DFT results

| crystal | space group | system | theory | remark | result |
|---|---|---|---|---|---|
| La₂FeGe₄ | Amm2, No. 38 | - | r²SCAN | - | total magnetic moment per atom 0.38 μB per atom |
| C₁₀H₂₄P₂O₄ | C2/m, No. 12 | uniaxial strain ε = -1% along [001] | r²SCAN+D3(BJ) | - | cell volume per atom 9.3 Å³ per atom |
| MgIr₂CoC | P4/mmm, No. 123 | - | LDA | - | cell volume per atom 12.1 Å³ per atom |
| Ti3Co3RhAl | C2221 | - | PET-OMat-S (machine-learned potential) | without LO-TO splitting | top zone-centre optical mode 361 cm-1 |
| SrAuAs | P-6m2, No. 187 | +2.4% (0001) biaxial strain | LDA | - | cell volume per atom 24.5 Å³ per atom |
| Ti₁₂Cu₃Ni | I4/mmm, No. 139 | uniaxial strain ∥ [110]: +2%, transverse dimensions constant | optB88-vdW | - | density of electronic states g(E) within roughly 0.4 eV on either side of the Fermi level 1.120 states/eV per atom |
| ordered Si₀.₂₅Ge₀.₇₅ | P3m1, No. 156 | - | Tersoff (force field) | - | cell volume per atom 21.9 Å³ per atom |
| caesium uranyl chloride (Cs₂UO₂Cl₄) | C2/m, No. 12 | +4.5% (010) biaxial strain | PBEsol | - | calculated VBM–CBM gap 2.42 eV |
| ordered In₀.₂₅Ga₀.₇₅N | R3m, No. 160 | - | SCAN+rVV10 | - | cell volume per atom 12.3 Å³ per atom |
| Zr₃PdNi₃P₄ | Pm, No. 6 | - | PET-OMat-S (machine-learned potential) | without LO-TO splitting | top zone-centre optical mode 380 cm-1 |
| ordered MgGa₀.₅Al₁.₅O₄ | R3m, No. 160 | -1.2% (10-10) biaxial strain | HSE06 | - | cell volume per atom 9.4 Å³ per atom |
| PbSb2O6-type nickel(II) antimonate | - | under an applied pressure of 6 GPa | PBEsol | - | cell volume per atom 10.9 Å³ per atom |